Calculated properties

Compound  Functional  Remark  Density [g/cm³]  Young's modulus [GPa]  Mean coordination of the cations  Mean bond length [Å]  Formation energy [eV/atom]
non-crystalline Hf₁₇.₉La₁₂.₁Al₁₁.₆O₃₂.₇N₂₅.₇  r²SCAN+rVV10  a learned potential made the glass  7.063  116  5.40  2.199  -2.67
non-crystalline Al₂₀.₁Si₁₁.₂Y₈.₈O₄₇.₉N₁₂  r²SCAN+rVV10  a learned potential made the glass  3.539  131  4.69  1.940  -2.88
amorphous Ti61Bi22La17 oxide  r²SCAN+rVV10  a learned potential made the glass  5.770  101  6.06  2.164  -3.04
non-crystalline B₂₀.₆Al₁₄.₈Ca₅.₈O₅₈.₈  r²SCAN+rVV10  a learned potential made the glass  2.493  77.7  4.04  1.775  -2.91